Ni4O5 in Cmcm
functional: LDA+U
density of states within about 0.4 eV of the Fermi level: 0.353 states/eV per atom
spin polarisation near the Fermi level: 99.96 %
largest spin moment on one atom: 1.571 μB

Mo$_{2}$Pt in R32, #155
functional: MACE-MPA-0 (machine-learned potential)
formation energy: -0.1 eV per atom

Al2PCl in R-3m
functional: PBEsol
volume: 19 Å³ per atom

ordered AlAs$_{0.5}$Sb$_{0.5}$ in P3m1, #156
functional: PBE
remark: doubtful: the gap is so narrow that the bands may be inverted
mean electron effective mass: 0.09 electron masses

In$_{2}$Ga$_{3}$TiSb$_{6}$ in Pmm2, #25
functional: PET-OMat-S (machine-learned potential)
bulk modulus: 41 GPa

Ta$_{2}$TiVC$_{4}$ in C2/m, #12, +1% uniaxial strain along [010]
functional: PBE
density of states within about 0.2 eV of the Fermi level: 0.410 states/eV per atom

gallium monoselenide, 2D sheet
functional: MACE-MPA-0+D3(BJ) (machine-learned potential)
mean in-plane Young's modulus of the sheet: 67.24 N/m

YMn2Al3 in P6/mmm
functional: PBEsol
volume: 17 Å³ per atom

TlIn$_{2}$P$_{3}$ in P3m1, #156, +4.5% uniaxial strain along [1-100]
functional: PBEsol
energy relative to the unstrained cell: 12.87 meV/atom
uniaxial stress, positive in tension: 3.624 GPa

Zr2SnGeO8 in I-42m
functional: r2SCAN
bulk modulus: 217 GPa

high-temperature clinoenstatite (magnesium metasilicate) in C2/c, #15, +1.5% biaxial strain in the (001) plane
functional: r2SCAN
longest distance from Mg to its first shell of neighbours: 2.335 Å
strain normal to the (001) plane: -0.976 %

FeCoPtNi in Pmmm, #47
functional: PBEsol
density of states within about 0.2 eV of the Fermi level: 0.728 states/eV per atom
mean Fermi velocity: 3.407 10⁵ m/s
spin polarisation near the Fermi level: -47.19 %
largest spin moment on one atom: 2.885 μB

Ru4CeP12 in No. 204, pressure: 8 GPa
functional: LDA
lowest optical phonon at the zone centre (negative if imaginary): 97.29 cm⁻¹

Pb$_{3}$C$_{2}$Ge in P3m1, #156
functional: PET-OMAD-S (machine-learned potential)
lowest optical phonon at the zone centre (negative if imaginary): 30.31 cm⁻¹

ordered Al$_{0.75}$In$_{0.25}$P in P-43m, #215, +1% biaxial strain in the (001) plane
functional: SevenNet-l3i5 (machine-learned potential)
remark: without LO-TO splitting
highest zone-center phonon frequency: 388 cm⁻¹

HfTaB$_{2}$ in P4/mmm, #123, on the lattice of HfTaC2
functional: rev-vdW-DF2
density of states within about 0.2 eV of the Fermi level: 0.286 states/eV per atom
mean Fermi velocity: 8.266 10⁵ m/s

Ga6AlSb7 in R3m
functional: PBE
volume: 30 Å³ per atom

ordered Sn$_{0.75}$Si$_{0.25}$O$_{2}$ in R-3, #148
functional: rigid-ion Morse (force field)
lowest optical phonon at the zone centre (negative if imaginary): 110.1 cm⁻¹

fluorite-type nickel disilicide, -1% biaxial strain in the (111) plane
functional: PW91
density of states within about 0.2 eV of the Fermi level: 0.300 states/eV per atom
mean Fermi velocity: 6.646 10⁵ m/s

In$_{3}$PAsSb in Imm2, #44
functional: LDA
lowest optical phonon at the zone centre (negative if imaginary): 38.84 cm⁻¹

H4NF in P63mc, +1% biaxial strain in the (0001) plane
functional: r2SCAN
remark: doubtful
hole mass (harmonic mean over directions): 7.221 m_e

ordered In$_{0.5}$Al$_{0.5}$Sb in R3m, #160
functional: PET-OMAD-S (machine-learned potential)
volume: 32 Å³ per atom

NbTi$_{3}$O$_{8}$ in C2/m, #12, +2.4% uniaxial strain along [100], other dimensions held
functional: PBE
largest spin moment on one atom: 0.118 μB
energy relative to the unstrained cell: 4.825 meV/atom
uniaxial stress, positive in tension: 5.994 GPa

ordered Ti$_{0.5}$Hf$_{0.5}$O$_{2}$ in Pnc2, #30
functional: PBE
volume: 12 Å³ per atom

La$_{3}$YO$_{6}$ in P3m1, #156, +1% biaxial strain in the (0001) plane
functional: PBEsol
remark: doubtful
hole mass (harmonic mean over directions): 3.106 m_e

Lu$_{2}$YSc$_{3}$O$_{9}$ in P3m1, #156, -1.5% biaxial strain in the (0001) plane
functional: MS2
remark: doubtful: the cell isn't fully relaxed
theoretical band gap: 3.9 eV

Fe$_{4}$Ni in R-3m, #166
functional: SevenNet-0 (machine-learned potential)
lowest optical phonon at the zone centre (negative if imaginary): 71.34 cm⁻¹

ZrRuN$_{2}$ in R-3m, #166, -3% uniaxial strain along [11-20]
functional: GW (G0W0@PBEsol)
theoretical band gap: 0.7 eV

tetragonal lead(II) titanate in P4mm, #99, +1.5% biaxial strain in the (100) plane, other dimensions held
functional: PBEsol
lowest optical phonon at the zone centre (negative if imaginary): 85.17 cm⁻¹

Ca$_{2}$Hg$_{2}$CSe in P-6, #174
functional: PBE
lattice constant a: 7.627 Å
lattice constant c: 8.043 Å
density: 7.036 g/cm³
mean distance to the nearest neighbour: 2.821 Å

zirconium(III) nitride in P6$_{3}$/mmc, #194, -3% uniaxial strain along [1-100], other dimensions held
functional: r2SCAN
remark: without LO-TO splitting
highest zone-center phonon frequency: 639 cm⁻¹

ZrGeO4 in P4/nbm
functional: PBE
shear modulus (Hill average): 73.76 GPa
Young's modulus (Hill average): 198.5 GPa
Poisson's ratio (Hill average): 0.346
longitudinal speed of sound in a polycrystal: 7.254 km/s
transverse speed of sound in a polycrystal: 3.521 km/s